Computed values

formula & space group & experiment & functional & result \\
\hline
Au$_{5}$Mg$_{4}$Ta$_{3}$ & P4/mmm & - & r²SCAN & D$_{calc}$ 12.71 g/cm³; E$_{compound}$ − E$_{competing}$ phases 34 meV/atom; cohesive energy 4.40 eV per atom; DOS at E$_{F}$ 0.40 per eV per atom \\
Co$_{2}$Fe$_{3}$Ir$_{3}$ & P4/mmm & - & r²SCAN & D$_{calc}$ 14.21 g/cm³; cohesive energy 5.70 eV per atom; DOS at E$_{F}$ 0.611 per eV per atom \\
O$_{2}$Ti & Pbcn & O2Ti (phase not stated): cohesive energy = 436 kcal/mol (298 K); O2Ti (tetragonal): density = 4.23 g/cm³ (298 K) & r²SCAN & D$_{calc}$ 4.29 g/cm³; E$_{compound}$ − E$_{competing}$ phases 16 meV/atom; cohesive energy 6.77 eV per atom \\
Mg$_{4}$N$_{12}$OP$_{6}$ & I-43m & - & r²SCAN & D$_{calc}$ 2.93 g/cm³; E$_{compound}$ − E$_{competing}$ phases -45 meV/atom; cohesive energy 4.88 eV per atom \\
Mg$_{3}$Pd$_{4}$Ta$_{3}$ & P4/mmm & - & GGA-PBEsol & D$_{calc}$ 10.70 g/cm³; E$_{compound}$ − E$_{competing}$ phases 25 meV/atom; DOS at E$_{F}$ 0.49 per eV per atom \\
Au$_{2}$K$_{3}$ & P4$_{2}$/mnm & - & r²SCAN & D$_{calc}$ 4.94 g/cm³; E$_{compound}$ − E$_{competing}$ phases 27 meV/atom; cohesive energy 2.14 eV per atom; DOS at E$_{F}$ 0.35 per eV per atom \\
Al$_{6}$Be$_{5}$O$_{14}$ & P2$_{1}$ & - & r²SCAN & D$_{calc}$ 3.58 g/cm³; E$_{compound}$ − E$_{competing}$ phases 83 meV/atom; cohesive energy 6.32 eV per atom \\
InO$_{4}$W & Cmmm & - & r2SCAN+U & D$_{calc}$ 8.29 g/cm³; E$_{compound}$ − E$_{competing}$ phases -34 meV/atom \\